Simulation summary

Within rev-vdW-DF2 on r2SCAN+rVV10 geometries, an Na adatom on monolayer 1H-MoS₂ (free-standing, one S vacancy in the upper face) under 4% biaxial tension (remark: not checked against measurements) is found to have an Ea for penetration of the sheet from above, from the landing site of 4.92 eV and an out-of-plane diffusion barrier across the sheet from the bottom side, from the landing site of 4.70 eV.
Within DD-r2SCAN, substitutional La on the Hf site in monoclinic HfO₂ (net spin moment: 1 μB for charge 0, 0 μB for charge -1) (remark: the host also self-traps holes; such values missed their lab check) is found to have a vertical optical transition energy for hole ionization at q = 0 of 2.84 eV.
OH⁻ attack on the phosphosilicate glass (PSG) model cluster Si(OH)₃-OPO(OH)₂ in water with rupture of the Si–O bond (3 extra explicit H2O, [etchant] = 1 M, associative pathway) was studied in LC-ωPBE-D3(BJ)/SMD//B3LYP-D4 (remark: this method missed its lab check), where its ΔGRC relative to isolated reactants (T = 25 °C) equals -89.9 kJ/mol, its free energy of TS1 (Si–O formation with H transfer) relative to the isolated reactants at 25 °C equals -44.7 kJ/mol, its Gibbs free energy change for forming the intermediate adduct from the separated reactants at 25 °C equals -50.8 kJ/mol, its free energy of the second transition state (Si–O bond breaking) relative to the isolated reactants at 25 °C equals -46.2 kJ/mol and its Gibbs free energy change from the separated reactants to the product complex at 25 °C equals -81.3 kJ/mol.
The etch step (*C)3SiH + HCl(g) → (*C)2SiHCl + *CH (HCl breaking the Si-C back bond) on 4H-SiC(0001), with one H on each top Si atom (0.98 nm² cell) was studied in HSE06-D3(BJ)//r2SCAN+rVV10 with a ωB97M-V cluster correction (remark: not checked against measurements; on the hexagonally stacked one of this polytype's two terraces), where its adsorption energy ΔE_ads of the unreacted species (more negative = more strongly bound) equals -0.13 eV and its reaction energy ΔEr (product relative to isolated reactants) equals 1.10 eV.
Within r2SCAN + harmonic transition-state theory, oxygen vacancy (V_O) close to the interface between amorphous Al₂O₃ and amorphous InGa₃Zn₂O₈ (5.1 Å into the amorphous Al2O3 from interface 2, total charge 0, reaction: the O vacancy + H2 → 2 H on its cations) (remark: one path at one site in one model; the reactants have a lower arrangement; only H's modes are counted; no tunnelling; not checked against measurements) is found to have a deuterium kinetic isotope effect (kH/kD) on the forward rate constant at 125 °C of 2.7 and a deuterium kinetic isotope effect (kH/kD) on the forward rate constant at 400 °C of 2.3.
Ru_6 cluster on bare TaN(100) with a distorted cubic structure of the substrate (most stable flat-lying geometry) was studied in PBEsol (remark: a soft, vacancy-free slab, unlike the real crystal), where its shortest Ru-Ru bond length in the cluster equals 2.47 Å, its distance to the nearest surface N atom equals 1.97 Å, its Q_Bader of the cluster equals -1.72 e, its cluster net spin magnetic moment from Hirshfeld analysis equals 0.0 μB and its adhesion energy of the cluster to the support, without cluster relaxation energy (positive = attractive) equals 17.10 eV.
the gas-phase dissociation LaCl2(SMe)⁺ (rearranged) → LaCl(SMe)⁺ + Cl was studied in ωB97M-V//ωB97X-D3(BJ) (remark: not checked against measurements), where its E_diss at 0 K equals 2.63 eV.
Within r2SCAN+rVV10, the band of the Si-H stretch of SiH2 bonded to C and Ge (2 modes per cell) at the reacting site after the step SiH3CH3(g) → SiH2CH3* + H* (at the two atoms of one dimer (bare Si and bare Ge)) on (2×1) reconstruction of clean Si(001) (2.4 nm² per periodic cell) (remark: the product may have lower forms) is found to have a harmonic wavenumber of the lowest mode in the band of 2178 cm^-1, a harmonic wave number of the uppermost mode in the band of 2206 cm^-1, a harmonic vibrational frequency for an electric field normal to the surface of 2206 cm^-1 and a harmonic frequency ω as probed by a surface-parallel IR field of 2184 cm^-1.
the reactant complex for gas-phase abstraction from MoI₄ by SiH₃ to give MoI₃ and SiH₃I (quartet electronic state) was studied in ωB97X-D3(BJ), where its integrated spin density on the atoms of reactant 1 equals 2.69.
single Cu atom on freestanding graphene containing a V6 pore (one missing hexagon) (adsorption site, 66-atom periodic sheet) was studied in r2SCAN+rVV10, where its Φ (atom side) equals 4.81 eV.
Within DD-PBE0, interstitial O in amorphous In-Ga-Zn oxide (In:Ga:Zn = 2:3:1) (at a site where it rests at charge 0 as a peroxide ion, with O bonded to Ga at 1.91 Å, In at 2.13 Å, and O bonded to Zn at 2.05 Å, In at 2.25 Å, In at 2.62 Å) (remark: a learned potential made the glass; not checked against measurements, and a related check on crystals missed; one site in one model) is found to have a trap depth Ec − Et (0/2-) of 1.47 eV and a trap level Et − Ev (0/2-) of 2.07 eV.
Within ωB97X-D3(BJ), gaseous AlMe2(OEt)⁺ (doublet, cation of: ethoxodimethylaluminium) is found to have an Al partial atomic charge (Hirshfeld) of 0.77 e, a least positive methyl ligand charge (Hirshfeld) of 0.03 e, a max. Hirshfeld charge on one Me ligand of 0.29 e, a net Hirshfeld charge on the ethoxide ligand of -0.08 e, a spin population (Hirshfeld) of the aluminum atom of 0.10 and a lowest Hirshfeld ligand spin population ρs(CH3) of 0.15.
Within B2GP-PLYP-D3(BJ)//ωB97X-D3(BJ), the gas-phase dissociative ionization e⁻ + Cu(OiPr) → Cu⁺ + OiPr + 2 e⁻ (remark: not checked against measurements) is found to have a 0 K thermochemical limit for the reaction of 10.52 eV.
Within r2SCAN with HSE06 band edges, the Cr interstitial in α-Si₃N₄ (remark: a lower state may be missing; less sure for a partly filled d or f shell; the host's gap may be too narrow) is found to have a trap level Et − Ev (2+/+) of 2.08 eV, a trap depth Ec − Et (2+/+) of 4.06 eV, a trap level Et − Ev (+/-) of 5.31 eV and a trap depth Ec − Et (+/-) of 0.83 eV.
interstitial O at the Σ3 (112)[1-10] symmetric tilt grain boundary in CsCl-type NiAl (2.49 solute atoms per nm²) was studied in LAK + Landauer transport (remark: the same calculation in r2SCAN missed its lab check on pure metals' clean boundaries), where its ΔRA relative to the clean boundary equals 0.277 fΩ m², its ASR (area-specific resistance) equals 0.583 fΩ m², its R̄ equals 37.8 % and its specific Landauer conductance (per unit area) equals 0.6494 ×10¹⁵ S/m².
One Ar atom in organosilica glass (SiCOH) with equimolar CH3 and Si (model composition Si₂₂C₂₂O₃₃H₆₆) (at the transition state in the bottleneck of one simulation cell, centered 1.87 Å from the nearest atom of the unperturbed glass, shortest contact Ar···H 2.63 Å) was studied in r2SCAN+rVV10 (remark: the glass is a bond-switching model), where its highest harmonic frequency from the guest-only partial Hessian equals 130 cm^-1 and its 2nd highest guest harmonic frequency in the frozen-host approximation equals 60 cm^-1.
Within PBEsol on r2SCAN geometries, Cu diffusion via vacancies in MoP (No. 187) (substituting for P, as a complex with a vacant P site) (remark: not checked against measurements; activation energies built on it missed their lab check) is found to have an Em in the (001) plane of 1.91 eV, an upper limit on the migration energy for diffusion in all three dimensions of 4.47 eV and an E_saddle,max (solute hops) − E_min (solute–vacancy pair) of 1.20 eV.
the wurtzite polymorph of AlN with 2.08 vacancies per 100 cation sites charge-balanced by 2.08 vacancies per 100 N sites (no external stress, supercell composition Al₄₇N₄₇, one polar domain) was studied in HSE06, where its e33 equals 1.56 C/m2, its e31 equals -0.59 C/m2, its e15 equals -0.30 C/m2 and its clamped-film piezoelectric coefficient e31,f equals -1.07 C/m2.
Mo(acac)3 on Mo(110) (acac: acetylacetonate) was studied in rev-vdW-DF2, where its adsorption zero-point energy difference, adsorbed minus free state equals -0.19 eV, its q_ads (Bader) equals -2.55 e, its work function shift on adsorption at 1 adsorbate per 1.75 nm² equals -1.42 eV and its maximum harmonic vibrational wavenumber of the adsorbate equals 3109 cm^-1.
Within LAK on r2SCAN geometries, a Ga atom (bonded to 5 O; to 4 O without the defect; 3.25 Å from the defect) at interstitial H (charge +1; as a hydroxyl; nearest metals Zn at 2.5 Å, Zn at 2.5 Å, In at 2.7 Å, Zn at 2.7 Å and In at 3.0 Å) in amorphous multicomponent oxide with In, Ga and Zn cations in a mole ratio of 2:1:3 (remark: such values missed their lab check; a learned potential made the glass; the sign means little, as η is near 1) is found to have a quadrupole interaction constant C_Q of the ⁷¹Ga nucleus of 12.6 MHz.
the ligand redistribution BCl₃(g) + Al(CH₃)₃(g) → BCl₂CH₃(g) + Al(CH₃)₂Cl(g) was studied in r2SCAN-D4//ωB97X-D3(BJ) (remark: not checked against measurements), where its enthalpy change of the reaction at 298 K equals -114.0 kJ/mol.
a stack of α-In2Se3-type Ga2Se3 (fourfold side down), α-In2Se3-type Ga2Se3 (fourfold side up) and α-In2Se3-type Ga2Se3 (fourfold side down) (bottom to top) in AbBcA BcAaB AbBcA stacking (registry given bottom first, anions in caps) was studied in HSE06 on r2SCAN+rVV10 geometries (remark: not checked against measurements), where its layer 2 contribution to the CBM (layers counted from the bottom) equals 45 % and its layer 3 contribution to the CBM (layers counted from the bottom) equals 37 %.
the gas-phase reaction TeI2 + H2O → TeI(OH) + HI was studied in transition-state theory on ωB97M(2)//PBE0-D3(BJ) (remark: not checked against measurements; the barrier from the reactants' complex may be much higher), where its log10(k_obs/s⁻¹) under pseudo-first-order conditions, 100 Pa co-reactant, 200 °C equals -13.9, its log10(k_obs/s⁻¹) under pseudo-first-order conditions, 100 Pa co-reactant, 300 °C equals -11.0 and its log10(k_obs/s⁻¹) under pseudo-first-order conditions, 100 Pa co-reactant, 400 °C equals -9.0.
A Ga atom (bonded to 4 O at 1.84 to 1.86 Å) in a-InGaZnO₄ at a low density of 5.53 g/cm³ (melt-quench model no. 6, without defects) was studied in HSE06 on r2SCAN geometries (remark: such values missed their lab check; a learned potential made the glass), where its quadrupole interaction constant C_Q of the ⁷¹Ga nucleus equals -18.1 MHz.
The etch step (*O)3Si(SH) + HF(g) + H2O(g) → (*O)2SiF(SH) + *OH + H2O(g) (HF breaking the Si-O back bond, with H2O as the proton's relay) on α-cristobalite SiO₂ cut along the (101) plane and hydroxylated to 4.9 Q³ Si–OH groups per nm² (A_cell = 1.63 nm²) was studied in HSE06-D3(BJ)//r2SCAN+rVV10, where its computed gap between the highest occupied and lowest unoccupied levels of the thin slab before reaction, including surface states equals 6.45 eV, its highest occupied orbital energy of the initial slab on the absolute vacuum scale equals -7.90 eV, its lowest unoccupied level of the slab relative to the vacuum level before reaction equals -1.45 eV, its computed electronic gap of the thin product slab (surface states included, no gas-phase products present) equals 6.64 eV, its highest occupied energy level of the slab relative to vacuum after the reaction step and removal of any gaseous product equals -8.00 eV and its lowest unoccupied orbital energy ε_LUMO of the slab relative to E_vac (post-step, any volatile product removed) equals -1.35 eV.
Within r2SCAN ΔSCF, the O atom (of those within 4 Å) whose 1s level changes most at an O vacancy (charge +2) in amorphous In-Zn oxide (In:Zn = 1:3) (remark: not checked against measurements; a learned potential made the glass; without the cell's charged background, about 0.2 eV higher per unit of positive charge; some sites include a lasting rearrangement of the glass) is found to have a site-averaged O 1s CLS (16 sites, site BE minus mean O BE in the defect-free film) of 0.22 eV, a ΔBE(O 1s) relative to the O mean in the defect-free film (min of 16 sites) of -0.57 eV, an O 1s core-level binding energy shift relative to the O average in the defect-free film (maximum over 16 sites) of 0.84 eV, an O 1s core-level binding energy shift relative to the O average in the defect-free film, averaged over the 4 sites bonded to 2 In and 2 Zn of 0.21 eV, an O 1s core-level binding energy shift relative to the O average in the defect-free film, averaged over the 6 sites bonded to 1 In and 3 Zn of 0.33 eV and a mean O 1s core-level binding-energy shift over the 3 sites bonded to 4 Zn (relative to the O mean in the defect-free film) of 0.32 eV.
Within r2SCAN with HSE06 band edges, interstitial Ru in cubic SrTiO3 (Pm-3m) (remark: a lower state may be missing) is found to have an E_ZPL (hole capture, initial charge +1) of 2.01 eV, a relaxation energy for hole capture in charge state +1 of 0.83 eV, an avg. phonon energy (h⁺ capture at q = +1) of 67 meV, a lower-bound Huang-Rhys factor for capture of a hole by the defect with charge +1 of 12.5, a classical hole capture barrier (q = +1) of 0.41 eV and an emission linewidth at 300 K for hole capture by the +1 charge state of 0.60 eV.
Within r2SCAN, an O atom (bonded to 2 In and 2 Zn at 1.95 to 2.40 Å) in amorphous multicomponent oxide with In, Ga and Zn cations in a mole ratio of 5:1:3 (melt-quench model no. 4, without defects) (remark: such values missed their lab check; a learned potential made the glass) is found to have a ¹⁷O quadrupole coupling C_Q (eQV_zz/h) of 2.54 MHz and an EFG asymmetry parameter η of 0.68.
Within r2SCAN+rVV10, MeCHO adsorbed on diamond(100)-(2×1), with one H on each dimer atom (coverage 0.99 per nm², intact) is found to have a closest-contact distance between adsorbate C and surface H atoms not bonded to each other of 2.64 Å, a largest change in C-O bond length on adsorption of 0.003 Å, a largest change in C-H bond length on adsorption of 0.002 Å and a largest change in C–C bond distance upon adsorption of -0.001 Å.
Within r2SCAN, a Zn atom (bonded to 4 O at 1.94 to 2.00 Å) (the higher in coupling of 2 such) in amorphous multicomponent oxide with In, Ga and Zn cations in a mole ratio of 3:1:2 (melt-quench model no. 2, without defects) (remark: such values missed their lab check; a learned potential made the glass) is found to have a zinc-67 quadrupolar coupling C_Q of 30.2 MHz and an EFG asymmetry parameter η of 0.22.
Within scalar-relativistic ωB97M-V, an isolated pair of neutral Mg and Ba atoms (lowest electronic state found, head-on collision, by centre-of-mass energy) (remark: not checked against measurements) is found to have a closest-approach distance at 1 eV of 2.973 Å, a closest-approach distance at 3 eV of 2.355 Å, a closest-approach distance at 10 eV of 1.824 Å, a closest-approach distance at 30 eV of 1.455 Å, a closest-approach distance at 100 eV of 1.069 Å and a closest-approach distance at 300 eV of 0.787 Å.
Ba₃Pt₄Al₄ (No. 63) (crystal structure from r2SCAN, cell edges b, a, c in order of increasing length) was studied in r2SCAN + Boltzmann transport with a constant relaxation time (remark: this method missed its lab check on Hall coefficients for a constant mean free path), where its ordinary RH at 295 K (H ∥ a, low-field limit, negative if electron-like) equals -7.89 ×10⁻¹⁰ m³/C, its ordinary Hall coefficient R0 at 295 K in a weak field parallel to b (negative for electron-like carriers) equals -10.1 ×10⁻¹⁰ m³/C, its low-field ordinary Hall coefficient RH at 295 K for B ∥ c equals 1.76 ×10⁻¹⁰ m³/C and its ordinary Hall coefficient R0 in the weak-field limit at 295 K, averaged over directions (negative for electron-like carriers) equals -5.41 ×10⁻¹⁰ m³/C.